Computed values

Cu$_2$ZrTe$_3$ (C2/m, no. 12), (20$\bar{1}$)-oriented surface, outermost layer Te, subsurface Te and Zr / r²SCAN+rVV10 / direction-averaged surface stress (tensile positive) 0.4 N/m
LaBi (Fm$\bar{3}$m, no. 225), (111)-oriented surface, outermost layer a half layer of La, subsurface Bi / r²SCAN+rVV10 / direction-averaged surface stress (tensile positive) -0.3 N/m